Calculated properties

[r2SCAN] orthorhombic Ir₅RhNb₂ in Pbam, orthorhombic: ΔE_f = -0.7 eV per atom
[r2SCAN] La4Pd3Zn in Pmm2: interband ε_2 at 3 eV = 10, interband ε_2 at 5 eV = 6.2
[r2SCAN] orthorhombic In₅Au₃Sc₂ in Cmc2₁, orthorhombic: free-carrier plasma frequency = 3.07 eV, Fermi velocity v_F (rms) = 4.93 ×10⁵ m/s, product of resistivity and mean free path = 26.7 ×10⁻¹⁶ Ω m², minimum plasma frequency = 2.04 eV, largest principal value of ω_p = 4.19 eV, ρ_0λ along the best axis = 14.2 ×10⁻¹⁶ Ω m²
[r2SCAN] orthorhombic Au₉Cu₂Ca₃ in Immm, orthorhombic: real part of the relative permittivity at 633 nm = -6.7, ε_2 at 633 nm = 11
[r2SCAN+rVV10] monoclinic Y₄SiTe₃ in P2/c, monoclinic: 4d-projected local density of states at the Fermi level per eV per yttrium atom = 0.62, 3p-projected local density of states at the Fermi level per eV per silicon atom = 0.068, 5s-projected local density of states at the Fermi level per eV per tellurium atom = 0.003, 5p-projected local density of states at the Fermi level per eV per tellurium atom = 0.059
[r2SCAN+rVV10] SrCa4Se5 in C2/m: principal EFG component V_zz at the Sr site = 0.71 ×10²¹ V/m², strontium electric field gradient (EFG) asymmetry parameter = 0.37, unsigned quadrupole coupling constant (QCC) of Sr = 5.21 MHz, highest NQR transition frequency for Sr = 0.859 MHz
[r2SCAN shifted to the HSE06 gap] Nb2Rh2GaBi in I-42d: computed E_onset − E_g = 0.30 eV, absorption threshold for vertical transitions at α = 10 μm⁻¹ = 1.87 eV, direct absorption coefficient at 589 nm = 37 per μm, ideal solar conversion efficiency of a 0.5 micron thick PV cell without phonon-assisted absorption = 24.8 %
[r2SCAN] rhombohedral RuCaO₃ in R3̄, rhombohedral: magnetization M = 0.0 Bohr magnetons per atom
[r2SCAN+U] orthorhombic Sn₂FeF₁₁ in Ibam, orthorhombic: computed bandgap = 3.1 eV
[r2SCAN] tetragonal Sn₂Rh₂Ca in I4/mmm, tetragonal: principal EFG component V_zz at the Ca site = -1.59 ×10²¹ V/m², calcium electric field gradient (EFG) asymmetry parameter = 0.00, unsigned quadrupole coupling constant (QCC) of Ca = 1.57 MHz, highest NQR transition frequency for Ca = 0.337 MHz, principal EFG component V_zz at the Rh site = -0.52 ×10²¹ V/m², rhodium electric field gradient (EFG) asymmetry parameter = 0.00
[r2SCAN+rVV10] orthorhombic YLaTe₃ in Cmcm, orthorhombic: electron m* (∥ a) = 0.37 m0, m_e* along c = 0.69 m0, electron m* (∥ b) = 0.86 m0
[r2SCAN] cubic Cr₄MoTi in F4̄3m, cubic: free-carrier plasma frequency = 3.94 eV, Fermi velocity v_F (rms) = 2.78 ×10⁵ m/s, product of resistivity and mean free path = 9.61 ×10⁻¹⁶ Ω m²
[r2SCAN] Y2PdGa in Amm2: computed bandgap = 0.0 eV
[r2SCAN] orthorhombic BiAu in Cmcm, orthorhombic: ρλ figure of merit along the worst transport axis = 11.9 ×10⁻¹⁶ Ω m²
[r2SCAN+rVV10] C12H4CoS12 in P-1: avg. Bader vol. (Co) = 11.1 Å³, avg. Bader vol. (C) = 10.4 Å³, avg. Bader vol. (H) = 5.9 Å³, avg. Bader vol. (S) = 22.7 Å³
[r2SCAN+rVV10] triclinic C₁₅H₁₉ClO₃ in P1̄, triclinic: bulk-to-shear modulus ratio = 2.29, longitudinal wave velocity = 3.35 km s⁻¹, transverse acoustic velocity = 1.76 km s⁻¹, average acoustic velocity = 1.97 km s⁻¹, Debye characteristic temperature = 278 K, amorphous limit of the lattice thermal conductivity = 0.86 W/m-K
[r2SCAN] Y2Cu4Ga3Ge in P-4m2: bare intraband plasma frequency ħω_p = 5.57 eV, minimum unscreened ħω_p over polarizations = 4.86 eV, lowest plasmon energy ħω_pl = 14.19 eV, quasi-static Q_LSPR (−ε_1/ε_2) at 633 nm = 0.64, absorptance averaged over the solar spectrum in the opaque limit = 36 %, visible light transmittance of a 10 nm film = 33 %
[r2SCAN] orthorhombic AuVNb₆ in Cmmm, orthorhombic: Nb–V nearest-neighbor distance = 2.71 Å, Nb–Nb nearest-neighbor distance = 2.79 Å, Nb–Au nearest-neighbor distance = 2.86 Å
[r2SCAN] monoclinic Cu₂Ca in C2/m, monoclinic: ρλ figure of merit along the worst transport axis = 21.9 ×10⁻¹⁶ Ω m²
[r2SCAN] RhPdGa2 in P4/mmm: free-carrier plasma frequency = 6.50 eV, Fermi velocity v_F (rms) = 7.54 ×10⁵ m/s, product of resistivity and mean free path = 9.72 ×10⁻¹⁶ Ω m², minimum plasma frequency = 5.41 eV, largest principal value of ω_p = 8.25 eV, ρ_0λ along the best axis = 6.47 ×10⁻¹⁶ Ω m²
[r2SCAN] orthorhombic Ru₈La₃B₆ in Fmmm, orthorhombic: Ru–B nearest-neighbor distance = 2.13 Å, La–B nearest-neighbor distance = 3.06 Å, La–Ru nearest-neighbor distance = 3.06 Å
[r2SCAN] Mg2CoSn2 in C2/c: unsigned quadrupole coupling constant (QCC) of Co = 42.1 MHz, highest NQR transition frequency for Co = 8.49 MHz, principal EFG component V_zz at the Sn site = 20.5 ×10²¹ V/m², tin electric field gradient (EFG) asymmetry parameter = 0.94
[r2SCAN] orthorhombic Au₇Cu₂Pd₃ in Fmmm, orthorhombic: atomic volume = 16 Å³ per atom
[r2SCAN] monoclinic NbSr₂N₃ in C2/c, monoclinic: elastic stiffness C46 = -5.5 GPa